First-principles data

PBEsol+DMFT gives a mercury dopant on an aluminum site (HgAl) in NiAl2O4 (I4_1/amd, No. 141) (substitution level 1/8) a largest lasting magnetic moment of any d shell in the paramagnetic regime of 1.906 μ_B and a maximum instantaneous local moment of a d shell of 1.933 μ_B.
DFT-PBEsol gives an indium dopant on a silicon site (InSi) (next to 4 Mo, 1 Si and 4 Ti) in Ti2Mo3Si4 (P2_1/c, No. 14) (substitution level 1/16) a N(E) within ~0.4 eV of EF of 0.706 states/eV per atom.
DFT-PBEsol gives TaMo7 (R-3m, No. 166) a N(E) within ~0.4 eV of EF of 0.534 states/eV per atom.
optB86b-vdW predicts that a (11-20) slab of Pb3CdS2Se2 (R-3m, No. 166) (10.4 Å slab) has an ionization potential (IP) of 4.92 eV.
DFT-r2SCAN predicts that a neutral missing platinum atom (VPt) (11-fold site) in Pt2Zn3Sn2 (P6_3/mmc, No. 194) (42-atom cell, chemical potentials of the pure elements) has a defect formation enthalpy ΔHf of 2.25 eV.
DFT-PBEsol predicts that a neutral Ni vacancy in Co3Ni2O8 (C2/m) (26-atom cell, from the pure elements) (remark: doubtful) has a defect formation enthalpy ΔHf of 2.53 eV.
DFT-HSE06 gives a cobalt dopant on a manganese site (CoMn) in ordered Zr0.5Ti1.5Mn (P4/mmm, No. 123) (x_Co = 25%) a N(E) within ~0.4 eV of EF of 0.510 states/eV per atom.
DFT-PBEsol predicts that a neutral N vacancy in U2N2Te (P-3m1) (30-atom cell) has a N(E) within ~0.4 eV of EF of 1.962 states/eV per atom, a spin polarization ratio near the Fermi energy of 68.73 %, a total spin moment per cell of 24.33 μ_B and a largest on-site spin moment of 1.642 μ_B.
DFT-r2SCAN predicts that a (110) slab of SrPtO3 (Cmcm, No. 63) (6.1 Å slab) has an ionization potential (IP) of 4.26 eV.
HSE06+D3(BJ) gives a bismuth dopant on a tellurium site (BiTe) (site 1 of 2) in TiTe2 (P6_3mc, No. 186) (substitution level 1/16) a N(E) within ~0.4 eV of EF of 0.313 states/eV per atom.
TASK predicts that SnSiBi2Te6 (P31m) has a directionally averaged hole effective mass (harmonic mean) of 0.419 m₀.
DFT-HSE06 gives a neutral missing gallium atom (VGa) in CeGa2 (P6/mmm, No. 191) (supercell size: 24 atoms) (remark: doubtful: the cells may be in different spin or electronic states, so their differences needn't come from the stated change) a N(E) within ~0.4 eV of EF of 0.490 states/eV per atom, a spin polarization ratio near the Fermi energy of -1.29 %, a total spin moment per cell of 8.499 μ_B and a largest on-site spin moment of 1.001 μ_B.
DFT-r2SCAN predicts that a selenium dopant on a nitrogen site (SeN) (site 1 of 4) in Sr2TaN3 (C2/c, No. 15) (substitution level 1/12) has a total spin moment per cell of 1 μ_B and a largest on-site spin moment of 0.122 μ_B.
optB86b-vdW gives a neutral missing barium atom (VBa) in Ba2Mg6Ge3 (P31m, No. 157) (33-atom cell, chemical potentials of the pure elements) (remark: doubtful: it includes the strain energy of another functional's geometry) a defect formation enthalpy ΔHf of 2.99 eV.
DFT-HSE06 gives a (010) slab of GeSiN2O (Cc, No. 9) (8.5 Å slab) a surface energy γ of 1.99 J/m².
r2SCAN+rVV10 gives a germanium dopant on a cobalt site (GeCo) in Mn2CoGa (F-43m, No. 216) (substitution level 1/8) a N(E) within ~0.4 eV of EF of 0.420 states/eV per atom, a spin polarization ratio near the Fermi energy of -17.19 %, a total spin moment per cell of 68.55 μ_B and a largest on-site spin moment of 3.864 μ_B.
DFT-HSE06 gives a neutral silicon antisite on the magnesium site (SiMg) in Mg2GeSiO6 (P2_1/c, No. 14) (supercell size: 40 atoms) a computed widest band gap in the vicinity of the Fermi level of 3.685 eV and a computed gap between the highest occupied and lowest unoccupied levels of 2.153 eV.
DFT-PBEsol gives BaEu3H4Cl4 (I4mm, No. 107) a formation energy per atom of -1.61 eV atom⁻¹.
PBEsol+U gives HoTl3 (Pm-3m, No. 221) a magnetization M of 1.03 μ_B/atom.
BEEF-vdW gives Rb4PbBr6 (R-3c, No. 167) a computed widest band gap in the vicinity of the Fermi level of 4.019 eV and a computed gap between the highest occupied and lowest unoccupied levels of 4.019 eV.
DFT-PBEsol gives the (100) surface of Mn5ZnGa2 (I4/mmm) (3.8 Å film) (remark: doubtful) a magnetization M of 1.22 μ_B/atom.
DFT-PBEsol gives AuCu2Zn (Pmm2, No. 25) an average volume per atom of 13.3 A^3/atom.
DFT (LDA) predicts that a neutral molybdenum antisite on the tantalum site (MoTa) in Ta2NbMo3 (P4/mmm, No. 123) (supercell size: 24 atoms) has a N(E) within ~0.4 eV of EF of 0.675 states/eV per atom.
DFT-PBEsol predicts that Sc4AgZn2Al (R-3m) has a formation energy per atom of -0.38 eV atom⁻¹.